Q: What does DFT (r2SCAN) give for tetragonal MnRh₄ in I4/m, No. 87 (remark: not the ground state)?
A: The ΔEf is -0.16 eV/atom.

Task: estimate the PET-OMat-S (machine-learned potential) result for orthorhombic ZnGa₂SnN₄ in Pmm2, No. 25.
Answer: ΔEf -0.21 eV/atom

Task: estimate the DFT (LDA) result for orthorhombic CaCdZn₂Se₄ in Pmm2, No. 25 (remark: doubtful: it includes the strain energy of another functional's geometry).
Answer: ΔEf -0.85 eV/atom

Q: What does AM05 give for triclinic InGa₂AlSb₃As in P1, No. 1 (remark: doubtful: it includes the strain energy of another functional's geometry)?
A: The ΔEf is -0.14 eV/atom.